Computed values

- [AgI2]⁻(aq), linear, S = 0: ωB97M-V/SMD//B3LYP-D4 with no outer waters bond order between silver and iodine from Wiberg analysis 0.39